Simulation summary

ordered In0.6Al0.4P0.2Sb0.8 [C2] by DFT (LDA) => calculated minimum direct band gap 0.220 eV
UIrGa5 [P4/mmm], +0.5% uniaxial strain along [100] by SevenNet-0 (machine-learned potential) => energy difference ΔE with respect to the unstrained lattice 0.136 meV per atom, uniaxial stress σ (positive in tension) 0.501 GPa
Mg3BN3 [P4/mmm], -2% biaxial strain parallel to (001) by hybrid DFT (HSE06) => lattice parameter a 3.015 angstrom, c-axis length 7.919 angstrom, density 2.901 g cm⁻³, average distance from each atom to its closest neighbor 1.747 angstrom, minimum first-shell distance around N 1.336 angstrom, maximum first-shell N–neighbour separation r_max 2.132 angstrom; vs lab value: Mg3BN3 (hexagonal, Mg3BN3(I), low-pressure phase, P63/mmc): density = 2.39 g/cm³
Al8Mo [I4/mmm] by DFT (r2SCAN) => volume per atom 15.6 Å³ per atom